Computed values

formula, symmetry, method, average volume per atom [A^3/atom]
Li2PtTe, "F-43m, cubic", r²SCAN+rVV10, 16.2
Ra2AcSbO6, R-3, r²SCANh, 17.2